[RPBE//r2SCAN+rVV10] clean (0001) surface of ruthenium, reaction C3H8ClSi* + H2O → SiMe3Cl + OH* at a full inhibitor layer of chlorotrimethylsilane (bound by SiMe3Cl → SiC3H8Cl* + ½ H2; 2.5 per nm²), slab cell with a surface area of 1.57 nm² (remark: r2SCAN+rVV10 missed its lab check on layers' densities and losses; some of the layer's molecules broke further as it was packed): overall reaction energy, separated reactants to separated products (annealed surface) = -1.45 eV
[HSE06-D3(BJ)//r2SCAN+rVV10] amorphous HfO2 with 6.7×10¹⁴ OH/cm², reaction C5H9O2* + H2O → tBuCOOH + OH* at a full inhibitor layer of pivalic acid (bound by tBuCOOH + OH* → C5H9O2* + H2O; 3.3 per nm²), slab cell with a surface area of 1.19 nm² (remark: r2SCAN+rVV10 missed its lab check on layers' densities and losses; a higher saddle may lie on the way; includes a rearrangement of the surface; one patch of a glass that a learned potential made): activation barrier from the adsorbed state = 1.10 eV